Task: estimate the scalar-relativistic r²SCAN result for the isolated neutral Co–La diatomic system (lowest-lying state found, rV(r)/(Z_1Z_2) in atomic units) (remark: not checked against measurements).
Answer: screening function (0.3 Å apart) 0.125, screening function (0.35 Å apart) 0.0974, screening function (0.4 Å apart) 0.0779, screening function (0.45 Å apart) 0.0617, screening function (0.5 Å apart) 0.0488 and screening function (0.6 Å apart) 0.0317

Task: estimate the scalar-relativistic r²SCAN result for an isolated pair of neutral Na and Pd atoms (lowest electronic state found, the interaction energy over the bare nuclei's repulsion) (remark: not checked against measurements).
Answer: screening function (1.8 Å apart) 0.000346, screening function (2 Å apart) -5.23e-05 and screening function (2.2 Å apart) -0.000286

Q: What does scalar-relativistic r²SCAN give for an isolated pair of neutral Ca and Rb atoms (lowest electronic state found, the interaction energy over the bare nuclei's repulsion) (remark: not checked against measurements)?
A: The screening function (0.25 Å apart) is 0.189, the screening function (0.3 Å apart) is 0.148, the screening function (0.35 Å apart) is 0.120, the screening function (0.4 Å apart) is 0.0974, the screening function (0.45 Å apart) is 0.0774 and the screening function (0.5 Å apart) is 0.0626.

Task: estimate the scalar-relativistic r²SCAN result for the isolated neutral Ba–Re diatomic system (lowest-lying state found, rV(r)/(Z_1Z_2) in atomic units) (remark: not checked against measurements; lacks spin-orbit coupling, which matters here).
Answer: screening function (1.2 Å apart) 0.00259, screening function (1.3 Å apart) 0.00180, screening function (1.4 Å apart) 0.00124, screening function (1.5 Å apart) 0.000827, screening function (1.6 Å apart) 0.000537 and screening function (1.8 Å apart) 0.000197

Task: estimate the scalar-relativistic r²SCAN result for the isolated neutral Ga–Nb diatomic system (lowest-lying state found, rV(r)/(Z_1Z_2) in atomic units) (remark: not checked against measurements).
Answer: screening function (0.3 Å apart) 0.133, screening function (0.35 Å apart) 0.105, screening function (0.4 Å apart) 0.0828, screening function (0.45 Å apart) 0.0665, screening function (0.5 Å apart) 0.0545 and screening function (0.6 Å apart) 0.0352

Q: What does scalar-relativistic r²SCAN give for the isolated neutral K–Ir diatomic system (lowest-lying state found, rV(r)/(Z_1Z_2) in atomic units) (remark: not checked against measurements; lacks spin-orbit coupling, which matters here)?
A: The screening function (1.6 Å apart) is 0.000530, the screening function (1.8 Å apart) is 0.000170, the screening function (2 Å apart) is -1.1e-05 and the screening function (2.2 Å apart) is -0.000121.

Task: estimate the scalar-relativistic r²SCAN result for the isolated neutral Ru–La diatomic system (lowest-lying state found, rV(r)/(Z_1Z_2) in atomic units) (remark: not checked against measurements).
Answer: screening function (0.35 Å apart) 0.0883, screening function (0.4 Å apart) 0.0698, screening function (0.45 Å apart) 0.0566, screening function (0.5 Å apart) 0.0464, screening function (0.6 Å apart) 0.0312 and screening function (0.7 Å apart) 0.0209

Q: What does scalar-relativistic r²SCAN give for an isolated pair of neutral F and Ge atoms (lowest electronic state found, the interaction energy over the bare nuclei's repulsion) (remark: not checked against measurements)?
A: The screening function (1 Å apart) is 0.00873, the screening function (1.1 Å apart) is 0.00476, the screening function (1.2 Å apart) is 0.00211, the screening function (1.3 Å apart) is 0.000364, the screening function (1.4 Å apart) is -0.000765 and the screening function (1.5 Å apart) is -0.00148.